Calculated properties

Pd(100)|MgO|NiO|NiO at +1.5% strain was studied in VASP (PBE+U), where its surface work function equals 3.88 eV, its ordering energy (ΔE_ord) equals 64.6 meV, its film force per unit width equals -11.0 N/m and its work of separation W_sep equals 0.723 J/m2. Au(100)|NiO|NiO|MgO at −2% strain was studied in PBE+U, where its surface work function equals 3.64 eV, its ordering energy (ΔE_ord) equals 73.1 meV, its film force per unit width equals -8.32 N/m and its work of separation W_sep equals 0.331 J/m2.